First-principles data

* MgHfRuCu (F-43m, No. 216): PET-MAD-S 1.6 (machine-learned potential) compression modulus 130 GPa
* Au3Cu2 (Immm, No. 71): DFT (r2SCAN) compression modulus 153 GPa
* Cu3NbSe3Te (R3m, No. 160): PET-OMAD-S (machine-learned potential) compression modulus 38 GPa
* BiSbSeTe2 (P2/m, No. 10): PET-OMAD-S+D3(BJ) (machine-learned potential) compression modulus 46 GPa
* defect chalcopyrite magnesium gallium selenide: hybrid DFT (HSE06) compression modulus 39 GPa
* TaMoSe3Te (P3m1, No. 156): rVV10 compression modulus 46 GPa
* Ta4Re (R-3m, No. 166): hybrid DFT (HSE06) compression modulus 238 GPa
* YInCO (P63mc, No. 186): DFT (PBEsol) compression modulus 136 GPa
* Al4SbAsBi2 (I-4, No. 82): MACE-MPA-0 (machine-learned potential) compression modulus 51 GPa
* Sr2TiPbO6 (C2/m): HISS compression modulus 175 GPa
* CuGa3As2Te2 (P-4m2, No. 115): PET-MAD-S 1.6 (machine-learned potential) compression modulus 56 GPa
* Li2InGaS4 (I-4): MACE-MPA-0 (machine-learned potential) compression modulus 41 GPa
* Al6PAs2Sb3 (P3m1, No. 156): PET-OMat-S (machine-learned potential) compression modulus 58 GPa
* Cu2CdSiSTeSe2 (Cm, No. 8): PET-OMat-S (machine-learned potential) compression modulus 58 GPa
* SrNa2SiS3Se (Cm, No. 8): DFT (r2SCAN) compression modulus 28 GPa
* MgCd3Zn2Se6 (P3m1, No. 156): DFT (PBEsol) compression modulus 54 GPa
* MgHfPtZn (F-43m, No. 216): optB86b-vdW compression modulus 131 GPa
* ZnGa2Se2S2 (C2, No. 5): PET-OMat-S+D3(BJ) (machine-learned potential) compression modulus 48 GPa
* KRbBi2S4 (C2): DFT (PBEsol) compression modulus 17 GPa
* IrCoCuAl (F-43m, No. 216): HISS compression modulus 185 GPa
* HfZr2N3 (P-6m2): DFT (PBEsol) compression modulus 269 GPa
* RhCu5 (Cmmm, No. 65): DFT (PBEsol) compression modulus 186 GPa
* strontium thiogallate (SrGa2S4) (I422, No. 97): DFT (PBEsol) compression modulus 39 GPa
* CdPbSTe (Pmm2, No. 25): PET-OMAD-S (machine-learned potential) compression modulus 33 GPa